Computed values

## InGaZnO4 quenched into the amorphous state at 3 K ps⁻¹, O atom (bonded to 2 In, 1 Ga and 1 Zn; 3.87 Å from the defect) at interstitial H (charge -1; as a hydroxyl; nearest metals Zn at 2.3 Å, Ga at 2.3 Å, In at 2.5 Å, Ga at 2.8 Å and In at 2.8 Å)
r²SCAN results
remark: such values missed their lab check; a learned potential made the glass; it may ionize in a larger cell; metals trap two of the electrons, and in HSE06 such forms are almost never as stable as charge +1
¹⁷O NMR quadrupolar coupling parameter C_Q: -2.47 MHz
EFG asymmetry parameter η: 0.84